At the DFT-r2SCAN level, a-In0.65Sn0.25Si0.1O1.675 (remark: a learned potential made the glass) shows a zero-frequency dielectric constant of 14.269.
According to DFT-r2SCAN, glassy Al$_{2}$O$_{3}$-TiO$_{2}$-HfO$_{2}$-SrO (33.1 mol% HfO$_{2}$, 18.3 mol% Al$_{2}$O$_{3}$ and 13 mol% SrO, balance TiO$_{2}$) (remark: a learned potential made the glass) has a zero-frequency dielectric constant of 16.886.
According to DFT-r2SCAN, amorphous Si46Se54 (remark: a learned potential made the glass) has a zero-frequency dielectric constant of 7.503.
At the DFT-r2SCAN level, a-Al0.5Ta0.5O2 (remark: a learned potential made the glass) shows a zero-frequency dielectric constant of 11.727.
At the DFT-r2SCAN level, a-Se87Sn13 (remark: a learned potential made the glass) shows a zero-frequency dielectric constant of 9.379.
According to DFT-r2SCAN, a-Sn0.63Hf0.19Al0.1In0.08O1.91 (remark: a learned potential made the glass) has a zero-frequency dielectric constant of 15.240.
According to DFT-r2SCAN, amorphous Al77Ti23 oxide (remark: a learned potential made the glass) has a zero-frequency dielectric constant of 12.196.
At the DFT-r2SCAN level, glassy In$_{2}$O$_{3}$-Ga$_{2}$O$_{3}$-SnO$_{2}$-ZnO (29.9 mol% In$_{2}$O$_{3}$, 19.4 mol% Ga$_{2}$O$_{3}$ and 16.4 mol% ZnO, balance SnO$_{2}$) (remark: a learned potential made the glass) shows a zero-frequency dielectric constant of 14.902.
According to DFT-r2SCAN, a-Si0.5Al0.38B0.12OxNy (N/(N+O) = 0.32) (remark: a learned potential made the glass) has a zero-frequency dielectric constant of 6.574.
According to DFT-r2SCAN, a-Se65Si35 (remark: a learned potential made the glass) has a zero-frequency dielectric constant of 6.083.
At the DFT-r2SCAN level, a-Si0.65B0.35O1.825 (remark: a learned potential made the glass) shows a zero-frequency dielectric constant of 3.546.
According to DFT-r2SCAN, a-Al0.56Mg0.33Ti0.11O1.39 (remark: a learned potential made the glass) has a zero-frequency dielectric constant of 9.936.